[RPBE-D3(0) on r²SCAN+rVV10 geometries] one F atom on free-standing graphene with a single C vacancy whose 3 rim atoms are replaced by N (remark: r2SCAN+rVV10 missed the one such barrier measured; partly strain, at r2SCAN+rVV10's lattice constant): energy at the translocation transition state referenced to the gas-phase atom = 1.59 eV, through-sheet TS energy relative to ½ F2 = 2.56 eV, energy relative to an adatom on the pristine sheet, at the transition state for passing through = 3.12 eV
[HSE06+rVV10 on r²SCAN+rVV10 geometries] single Fe atom on suspended graphene with a hexavacancy (one C6 ring missing) whose 6 rim atoms are each saturated with one H (remark: the same calculation in r2SCAN+rVV10 missed its lab check; the top is a crossing of two electronic states): energy of the transition state for crossing the sheet, with the free atom as zero = 0.59 eV, transition-state energy for passing through the sheet, relative to an adatom on the pristine sheet = 0.72 eV
[r²SCAN+rVV10] one S atom on freestanding h-BN monolayer with a Stone–Thrower–Wales defect, side-asymmetric relaxed defect, upper side defined by convention (remark: r2SCAN+rVV10 missed the one such barrier measured; bonds of the sheet break open; new bonds form within the sheet; leaves out a step that changes one of the sheet's bonds; the atom heals the defect): energy at the translocation transition state referenced to the gas-phase atom = -2.14 eV, energy relative to an adatom on the pristine sheet, at the transition state for passing through = -1.39 eV
[RPBE-D3(0) on r²SCAN+rVV10 geometries] S/graphene (one S atom, pristine free-standing sheet) (remark: r2SCAN+rVV10 missed the one such barrier measured; bonds of the sheet break open; partly strain, at r2SCAN+rVV10's lattice constant): energy at the translocation transition state referenced to the gas-phase atom = 8.29 eV